{"compound": "LaYGa2", "space_group": "Fm-3m", "method": "r2SCAN", "absorption cross section per particle volume (C_abs/V) for a small sphere immersed in water, 400 to 700 nm [μm²/μm³]": 14, "absorption cross section per particle volume (C_abs/V) for a small sphere immersed in water, 700 to 1350 nm [μm²/μm³]": 2.9}
{"compound": "Ag3PdBa4", "space_group": "Pmm2", "method": "r2SCAN", "absorption cross section per particle volume (C_abs/V) for a small sphere immersed in water, 400 to 700 nm [μm²/μm³]": 30, "absorption cross section per particle volume (C_abs/V) for a small sphere immersed in water, 700 to 1350 nm [μm²/μm³]": 9.2}
{"compound": "GaZn6Mg", "space_group": "Pmm2", "method": "r2SCAN", "absorption cross section per particle volume (C_abs/V) for a small sphere immersed in water, 400 to 700 nm [μm²/μm³]": 5.6, "absorption cross section per particle volume (C_abs/V) for a small sphere immersed in water, 700 to 1350 nm [μm²/μm³]": 2.1}
{"compound": "Ga3ZnAu4Ba2", "space_group": "P-4m2", "method": "r2SCAN", "absorption cross section per particle volume (C_abs/V) for a small sphere immersed in water, 400 to 700 nm [μm²/μm³]": 21, "absorption cross section per particle volume (C_abs/V) for a small sphere immersed in water, 700 to 1350 nm [μm²/μm³]": 4.9}